Simulation summary

compound	symmetry	case	theory	remark	result	lab value
VSi4C5	Imm2	-	PBE	-	density of states within about 0.2 eV of the Fermi energy 0.290 states/eV per atom; spin polarisation of the electronic states near the Fermi level 95.79 %; max. atomic spin moment m$_s$ 1.079 μB	-
Cr$_2$GaC MAX phase	-	+3% axial strain in the [1-100] direction	PW91	-	density of states within about 0.2 eV of the Fermi energy 0.887 states/eV per atom	-
Mo$_2$TiN$_3$	P-6m2	-	LDA	-	density of states within about 0.2 eV of the Fermi energy 0.369 states/eV per atom	-
CsCrCl$_3$	P6$_3$/mmc	-	PBEsol	-	density of states within about 0.2 eV of the Fermi energy 0.543 states/eV per atom; spin polarisation of the electronic states near the Fermi level 99.69 %; max. atomic spin moment m$_s$ 3.382 μB	CsCrCl3 (phase not stated): ordered moment 3.2 μB (for Cr, neutron diffraction)
A15 Mo$_3$Si	Pm-3n	[110]–[001] shear strain: +4.5%	PBEsol	doubtful	density of states within about 0.2 eV of the Fermi energy 0.492 states/eV per atom	-
Sr2HfRuO6	I4/m	+1.2% uniaxial deformation along [110]	PBE	-	density of states within about 0.2 eV of the Fermi energy 0.283 states/eV per atom; spin polarisation of the electronic states near the Fermi level -98.58 %; max. atomic spin moment m$_s$ 1.402 μB; strain energy per atom 1.478 meV/atom; applied uniaxial stress (σ > 0 for tension) 3.204 GPa	-
TaNb$_2$P$_3$	Amm2	-	PBEsol	-	density of states within about 0.2 eV of the Fermi energy 0.197 states/eV per atom	-
NiAg$_2$Cu$_4$	I4mm	-	LDA	-	density of states within about 0.2 eV of the Fermi energy 0.352 states/eV per atom	-
CdLiBi	P4/nmm	-	r²SCAN	-	density of states within about 0.2 eV of the Fermi energy 0.291 states/eV per atom	-
ordered Ge$_{0.5}$Sn$_{0.5}$TaC	P3m1	-	PW91	-	density of states within about 0.2 eV of the Fermi energy 0.525 states/eV per atom	-
CoNiSi$_2$	Pmc2$_1$	-	PBE	-	density of states within about 0.2 eV of the Fermi energy 0.329 states/eV per atom	-
TiTaS$_4$	Cmmm	-	PW91+SOC	-	density of states within about 0.2 eV of the Fermi energy 0.487 states/eV per atom	-
ScTiC$_2$	R-3m	-	r²SCAN	-	density of states within about 0.2 eV of the Fermi energy 0.421 states/eV per atom; Fermi velocity averaged over the Fermi surface 5.995 10⁵ m/s	-
KNaPbN2	P-4m2	-	PBE	doubtful	density of states within about 0.2 eV of the Fermi energy 0.143 states/eV per atom	-
Ta$_3$Mo	P2/m	-	r²SCAN	-	density of states within about 0.2 eV of the Fermi energy 0.998 states/eV per atom	-
WC	P63mc	-	r²SCAN	-	density of states within about 0.2 eV of the Fermi energy 0.229 states/eV per atom; Fermi velocity averaged over the Fermi surface 3.523 10⁵ m/s	-
WTiS2Te2	P-6m2	-	optB88-vdW	-	density of states within about 0.2 eV of the Fermi energy 0.611 states/eV per atom	-
Ba$_2$IrO$_4$	I4/mmm	-1.5% axial strain in the [100] direction	LDA	-	density of states within about 0.2 eV of the Fermi energy 0.468 states/eV per atom; strain energy per atom 1.898 meV/atom; applied uniaxial stress (σ > 0 for tension) -2.843 GPa	-
NbWS2Te2	P3m1	-	LDA	-	density of states within about 0.2 eV of the Fermi energy 0.649 states/eV per atom	-
In$_2$Al$_3$N$_2$As$_3$	R3m	-	optB88-vdW	-	density of states within about 0.2 eV of the Fermi energy 0.089 states/eV per atom	-
ordered K$_{0.5}$Na$_{1.5}$Ga$_3$	I4mm	external pressure of 4.5 GPa	TPSS	-	density of states within about 0.2 eV of the Fermi energy 0.051 states/eV per atom	-
GdCoAgB$_2$	I-4m2	-	r²SCAN	-	density of states within about 0.2 eV of the Fermi energy 0.555 states/eV per atom; spin polarisation of the electronic states near the Fermi level -23.68 %; max. atomic spin moment m$_s$ 6.812 μB	-
PdCoSi$_2$	Pmc2$_1$	-	PBE	-	density of states within about 0.2 eV of the Fermi energy 0.297 states/eV per atom	-
ordered Ta$_{0.5}$Nb$_{0.5}$	Cmmm	[010]–[001] shear strain: +2.25%	PBE	-	density of states within about 0.2 eV of the Fermi energy 1.438 states/eV per atom; Fermi velocity averaged over the Fermi surface 5.198 10⁵ m/s; strain energy per atom 1.517 meV/atom; shear stress τ 1.237 GPa	-
HfVN2	P4/mmm	-1.2% uniaxial strain along [100]	LDA	not the ground state	density of states within about 0.2 eV of the Fermi energy 0.786 states/eV per atom; Fermi velocity averaged over the Fermi surface 4.177 10⁵ m/s; spin polarisation of the electronic states near the Fermi level 10.88 %; max. atomic spin moment m$_s$ 0.236 μB	-
Sr$_2$RuTaO$_6$	P4/mmm	+1.6% biaxial strain in (001), no Poisson relaxation	SCAN	-	density of states within about 0.2 eV of the Fermi energy 0.206 states/eV per atom; spin polarisation of the electronic states near the Fermi level -84.50 %; max. atomic spin moment m$_s$ 0.774 μB	-
ScBN$_2$	P4/mmm	-	PBEsol	-	density of states within about 0.2 eV of the Fermi energy 0.156 states/eV per atom; Fermi velocity averaged over the Fermi surface 4.826 10⁵ m/s; G$_{VRH}$ 133.6 GPa; VRH Young's modulus 333.1 GPa; c$_{11}$ 467.2 GPa; c$_{12}$ 52.92 GPa	-
Pb$_3$GeSn$_2$	Imm2	[100]–[010] shear strain: +4.5%	PBE	-	density of states within about 0.2 eV of the Fermi energy 0.257 states/eV per atom; strain energy per atom 2.158 meV/atom; shear stress τ 0.398 GPa	-
TiNbCSn	P3m1	at 0.5 GPa	PBE	doubtful	density of states within about 0.2 eV of the Fermi energy 0.719 states/eV per atom	-
HgCdOSe	P3m1	in the unit cell of HgZnOSe	PBE	-	density of states within about 0.2 eV of the Fermi energy 0.260 states/eV per atom; Fermi velocity averaged over the Fermi surface 2.652 10⁵ m/s	-
ordered Ta$_{0.5}$Nb$_{0.5}$C	P4/mmm	-	TPSS	-	density of states within about 0.2 eV of the Fermi energy 0.328 states/eV per atom; Fermi velocity averaged over the Fermi surface 8.752 10⁵ m/s	-
ordered InAs$_{0.2}$Sb$_{0.8}$	R3m	-	PW91	doubtful	density of states within about 0.2 eV of the Fermi energy 0.038 states/eV per atom	-